Computed values

When a free-standing HfO2 slab (parent phase: tetragonal P42/nmc, orientation: (101), cation layers: 5) (indexing cell 3.6 Å × 3.6 Å × 5.2 Å, H2O uptake of 1 per 45 Å² per side) is calculated with r2SCAN+rVV10 (remark: not checked against measurements), the average bond length of surface OH bridging 2 metal atoms is 2.20 Å and the average net charge from Bader analysis of surface OH attached to 2 metal centers is -0.70 e.
We ran PBEsol ΔSCF on r2SCAN+rVV10 geometries on a surface Ir atom (bonded to 9 Ir, and to As of the adsorbate; 0.1 Å above the adsorbate-free surface's top heavy atom) beside intact adsorbed AsH3 on Ir(111) (clean surface) (coverage = 0.98/nm2) (remark: its lab check passed, but had no case like this; at best metastable, as a reacted form is lower) and found that its Ir 4f7/2 core-electron binding energy (CEBE) from EF on a scale anchored to one measured line is 60.66 eV and its ΔBE(Ir 4f7/2) vs. the substrate peak is -0.15 eV.
We ran PBE0-D3(BJ)//ωB97X-D3(BJ) on the gas-phase reaction HfCpCl3 + SiH(OSiH3)3 → HfHCl3 + Si(OSiH3)3(cyclo[CHCHCHCHCH]) (second reactant: a molecular model of a hydride; surface modeled: silica) (remark: not checked against measurements; the saddle lies below the separated products; another of the model's groups binds in the highest saddle, which may lie too low) and found that its ΔH‡ (298 K, singlet path, vs. separated reactants) is 121.8 kJ mol⁻¹.
When the adsorbed product of the step O-H* + MoO2Cl2 → O-MoO2Cl* + HCl on AlN(10-10) with 1 ML of OH on Al and 1 ML of H on N (1 ML = one per top-layer atom of that element) (coverage = 1.08/nm2) is calculated with r2SCAN on r2SCAN+rVV10 geometries (remark: the surface is metastable, as it has a lower form; the product may have lower forms), the adsorbate-induced vacuum level shift relative to the adsorbate-free surface is 0.96 eV.
We ran DFT-LDA on SrTiO3 in its perovskite form ((111)-oriented film under -2% biaxial strain, space group P-1, pseudocubic setting with a ≤ b ≤ c) (remark: not checked against measurements) and found that its cell length a is 3.810 Å, its b-axis lattice constant is 3.824 Å, its lattice parameter c is 3.833 Å, its volume per f.u. is 55.80 Å^3, its mean bridging-anion bond angle between neighbouring octahedra is 168.7 deg and its maximum deviation from 90° of the angles between lattice vectors is 1.5 deg.
When a surface Zr atom (bonded to 6 O and H, and to Si of the adsorbate; 1.3 Å below the adsorbate-free surface's top heavy atom) beside reacted Si2H6 (split into SiH3 (on O) and SiH3 (on Zr)) on bare monoclinic ZrO2(-111) (coverage 0.75 per nm²) is calculated with r2SCAN ΔSCF on r2SCAN+rVV10 geometries (remark: its lab check passed, but had no case like this; other products may be lower; less sure, as electrons probably drifted into a level that the hole pulls down; less sure for a transition metal in a compound), the ΔBE(Zr 3d5/2) vs. the substrate peak is -0.02 eV and the final-state contribution to the Zr 3d5/2 core-level shift relative to the substrate peak is -0.07 eV.
We ran r2SCAN+rVV10//rev-vdW-DF2 on SiH2I/RhSi(011) (MnP-type, Si-terminated, axes b < a < c) (remark: the same calculation in rev-vdW-DF2 missed its lab check) and found that its reaction energy to form it from the gases SiH4, HI and H2 is -2.48 eV.
We ran r2SCAN+rVV10 on free-standing SnO2(100) (α-PbO2-type parent phase, Pbcn, No. 60, thickness of 4 cation layers) (indexing cell: 4.7 × 5.7 × 5.2 Å, adsorbates: none) (remark: not checked against measurements) and found that its surface energy (mean of both faces) is 2.15 J/m^2, its excess energy over the rutile-type (P42/mnm) bulk crystal is 1044.2 meV per cation, its relative energy of the corresponding bulk phase (bulk rutile, P42/mnm, taken as zero) is 41.3 meV per cation and its absolute vacuum-level difference between the two surfaces is 0.00 eV.
We ran r2SCAN meta-GGA on a manganese-vacancy complex in Ru (ruthenium) (lowest-energy state along the hop path) (remark: a rival form or path lies close; the same calculation in PBEsol missed its lab check) and found that its relaxation volume is -4.0 Å^3.
When 1T-SnSe2 (monolayer, free-standing), defect: Se adatom is calculated with rev-vdW-DF2 (remark: not checked against measurements), the formation energy for q = 0 with μ_Se = E(bulk Se) is 0.67 eV, the ΔEf, neutral charge state, Sn-rich conditions is 1.07 eV and the ΔEf, neutral charge state, Se-rich conditions is 0.67 eV.
When CdCoLa4 in F-43m, cubic (crystal structure from r2SCAN) is calculated with r2SCAN + spin-orbit coupling + Boltzmann transport with a constant relaxation time (remark: the same calculation in r2SCAN missed its lab check on Hall coefficients for a constant mean free path), the low-field ordinary Hall constant at 295 K (positive if hole-like) is -18.4 ×10⁻¹⁰ m³/C.
We ran LAK on r2SCAN geometries on an O atom (bonded to 1 In and 2 Ga; to 2 In and 1 Ga without the defect; 2.50 Å from the defect) at an O vacancy holding two H (charge 0; as two H on metals; the missing O was bonded to 1 In and 2 Ga; nearest metals Ga at 1.9 Å, In at 2.4 Å, In at 3.1 Å, Ga at 3.3 Å and Ga at 3.4 Å) in amorphous In-Ga oxide (In:Ga = 1:2) (remark: such values missed their lab check; a learned potential made the glass; includes a lasting rearrangement of the glass) and found that its oxygen-17 quadrupolar coupling C_Q is 3.37 MHz.
When an O atom (in C3H10HfNO2; bonded to H and Hf; accepting an H bond from O; one of 2 alike) of the adsorbed product of the step O-Hf(NEtMe)2(OH)* + H2O → O-Hf(NEtMe)(OH)2* + HNEtMe (earlier: Hf(NEtMe)4 binds at O-H and loses NEtMe as HNEtMe, then H2O replaces the grafted group's NEtMe with OH, releasing HNEtMe) on (101) surface of α-cristobalite SiO2 with a single-silanol density of 4.9 nm⁻² (coverage = 0.61/nm2) is calculated with r2SCAN ΔSCF on r2SCAN+rVV10 geometries (remark: its lab check passed, but had no case like this; the product may have lower forms), the EB(O 1s) (adsorbate-free surface E_vac = 0, calibrated to one experimental line) is 537.65 eV, the ΔBE(O 1s) vs. the substrate peak is -0.33 eV, the O 1s BE shift from the substrate line (initial-state part only) is -0.27 eV and the final-state contribution to the O 1s core-level shift relative to the substrate peak is -0.06 eV.
We ran HISS on O-deficient site (V_O) with added H close to the a-HfO2/a-In3GaZn2O8 interface (0.5 Å into the a-In3GaZn2O8 from interface 1) (remark: one site in one model; a lower structure may be missing; the passivant doesn't stay bonded at the defect; not checked against measurements) and found that its DFT reaction energy of passivation against H2 molecules, EF at mid-gap in amorphous In3GaZn2O8 (negative values exothermic) is -1.39 eV.
When gaseous HC3N (name: cyanoacetylene) is calculated with r2SCAN-D4//ωB97X-D3(BJ) (remark: not checked against measurements), the anion vertical electron detachment energy (VEDE) is 1.36 eV.
We ran HSE06 hybrid DFT on an oxygen-site vacancy in HfZrO4 (HZO) in Pc, monoclinic (ordered alloy, ground-state structure in each charge state) (remark: its two charges lie on unlike sites or axes; not checked against measurements) and found that its (+/2+) thermodynamic transition level above the valence band edge is 3.73 eV, its linear pressure coefficient of ε(+2/+1) − E_VBM is -13 meV/GPa and its pressure coefficient of the depth of the (+2/+1) charge transition level below the conduction band edge is 24 meV/GPa.
We ran PBEsol on r2SCAN geometries on Mo interstitial in a-Ta2O5 (charge state +2, EF at midgap, averaged over the lowest-energy site of each cell) (remark: not checked against measurements; a learned potential made the glass; this method may prefer other sites) and found that its E_sol vs. bulk Mo is 0.62 eV and its insertion energy relative to an isolated Mo atom is -6.49 eV.
We ran ωB97M(2)//PBE0-D3(BJ) on the gas-phase reaction [Y(SMe)3]2 → 2 Y(SMe)3 (remark: not checked against measurements) and found that its ΔH_298K of dissociation is 317.4 kJ mol⁻¹.
We ran r2SCAN+rVV10 on Ta-doped polar orthorhombic (Pca2_1) HfO2 with Ta on 12.5% of the cation sites and compensating vacancies on 3.12% of the cation sites (zero stress, single Hf27Ta4O64 SQS, lowest-energy unconstrained switching path found, 32 f.u. reversed) (remark: not checked against measurements) and found that its polarization reversal barrier is 53.6 meV per formula unit.
When the gas-phase reaction ZnH(NH2) → Zn(NH2) + H is calculated with a collision-limit estimate on ωB97M-V//PBE0-D3(BJ) (remark: not checked against measurements), the common logarithm of an upper bound on the high-pressure-limit rate constant in s⁻¹ at 200 °C is -21.6, the common logarithm of an upper bound on the high-pressure-limit rate constant in s⁻¹ at 300 °C is -15.0 and the common logarithm of an upper bound on the high-pressure-limit rate constant in s⁻¹ at 400 °C is -10.3.
When the gas-phase reaction e + CrOCl → CrO + Cl⁺ + 2e is calculated with ωB97M-V//ωB97X-D3(BJ) (remark: not checked against measurements), the thermochemical threshold at 0 K is 17.34 eV.
When the reaction CH3* + H* → CH4(g) (recombinative desorption) at neighbouring atoms of two dimers in one row (Ge-CH3 and Ge-H) on otherwise bare Si(001)-(2×1) (lateral cell area of 2.36 nm²) is calculated with RPBE//r2SCAN+rVV10 (remark: not checked against measurements; the reference surface relaxed to a lower form), the energy of reaction to the separated products is 0.04 eV, the energy change of reaction up to the adsorbed products is 0.12 eV and the desorption energy of the gaseous product is -0.08 eV.
We ran HSE06 on r2SCAN geometries on an extra Cu atom in amorphous Y2Si2O7 (charge +2, Fermi level at mid-gap, mean over cells' lowest sites) (remark: not checked against measurements; a learned potential made the glass; the glass settled further in some cells) and found that its insertion energy relative to an isolated Cu atom is -1.63 eV.
We ran PBEsol (partly with r2SCAN force constants) + T-matrix and Boltzmann transport on a substitutional molybdenum atom in diamond (carbon) (charge q = 0, 2S = 2) (remark: the same calculation in r2SCAN missed its lab check; leaves out scattering by the defect's spin or reorientation; rough, as it's largely extrapolated to long waves; from a small supercell, whose images affect the defect strongly) and found that its phononic thermal conductivity at room temperature with 1 × 10²¹ defects per cubic centimetre is 113 W/m·K.
We ran r2SCAN+rVV10 on one Mn atom on free-standing monolayer 1T-HfS2 with one S vacancy in the upper face (where it lands from above) and found that its net Bader charge of Mn is 0.42 e, its minimum Mn–S distance is 2.41 Å and its minimum Mn–Hf distance is 2.90 Å.
When the reaction [Hf(OH)4(H2O)2] + C2F3O2⁻ + H⁺ ⇌ [Hf(C2F3O2)(OH)3(H2O)2] + H2O in aqueous solution (ligand, in any protonation state: trifluoroacetate) is calculated with DLPNO-CCSD(T)/CBS//B3LYP-D4 plus ωB97M-V/SMD solvation with no outer waters and a literature proton hydration energy (remark: not checked against measurements, and ωB97M-V/SMD's mean absolute error on binding constants is 8.1 log units), the decimal logarithm of the equilibrium constant K at 25 °C is 8.2.
We ran r2SCAN with half a core hole on an O atom (neighbours In at 2.10 Å (which has 5 O), Zn at 2.13 Å (4 O), In at 2.13 Å (6 O), In at 2.17 Å (5 O)) in non-crystalline In–Ga–Zn oxide with [In]:[Ga]:[Zn] = 4:2:3 (pristine, quenched model 3, 1 eV broadening, energies calibrated against the measured ZnO peak) (remark: such values missed their lab check; a learned potential made the glass) and found that its O K-edge absorption onset at a cross section of 0.25 Mb is 531.41 eV, its spectral centroid Ec of the oxygen K-edge absorption in the range 528 to 548 eV is 538.64 eV, its O K-edge XAS peak position (1st of 3 peaks) is 534.1 eV, its position of the 2nd of 3 oxygen K-edge absorption peaks is 538.7 eV and its hν at O K-edge XAS peak 3 of 3 is 542.6 eV.
We ran optB88-vdW//rev-vdW-DF2 on the reaction C2* → 2 C* on Si-terminated ZrSi2(021) (axes c < a < b) (remark: the same calculation in rev-vdW-DF2 missed its lab check; a much lower path may exist) and found that its forward barrier Ea,fwd, referenced to the adsorbed reactant is 2.17 eV.
When a Zn atom (bonded to 4 O; 2.82 Å from the defect) at an O vacancy (charge 0; the missing O was bonded to 1 In, 1 Ga and 1 Zn; nearest metals Ga at 1.6 Å, In at 2.4 Å, Zn at 2.5 Å, Zn at 2.8 Å and In at 3.0 Å) in amorphous InGaZnO4 cooled from the melt at 270 K/ps is calculated with r2SCAN meta-GGA (remark: such values missed their lab check; a learned potential made the glass; it may ionize in a larger cell), the C_Q (e²qQ/h) of ⁶⁷Zn is -22.3 MHz and the quadrupolar asymmetry is 0.55.
When gaseous TaFCl4⁺ (doublet, cation of: tetrachlorofluorotantalum) is calculated with ωB97X-D3(BJ), the net atomic charge of tantalum in the Hirshfeld scheme is 0.78 e, the net atomic charge of fluorine in the Hirshfeld scheme is -0.14 e, the lowest Cl Hirshfeld atomic charge is 0.06 e, the most positive Cl net atomic charge by Hirshfeld partitioning is 0.13 e, the integrated spin density on the Ta atom (Hirshfeld partitioning) is 0.01 and the integrated spin density on the F atom (Hirshfeld partitioning) is 0.00.
When the reaction Al(hfac)(CH3)* → Al(hfac)* + CH3* on Rh(211) (hfac: hexafluoroacetylacetonate) is calculated with rev-vdW-DF2, the TS Al···C distance (bond cleavage) is 2.77 Å, the magnitude of the TS imaginary frequency with the slab atoms held fixed is 65 cm^-1, the net Bader charge on the adsorbate in the activated complex is 0.34 e and the ZPE difference between transition state and initial state is -0.04 eV.
We ran r2SCAN+rVV10 on single Zn adatom on a free-standing pristine 1H-MoTe2 monolayer (as adsorbed, periodic sheet model with 63 atoms) and found that its HOMO energy referenced to vacuum at the atom-bearing face is -5.12 eV and its ε_LUMO relative to E_vac on the atom's side is -3.94 eV.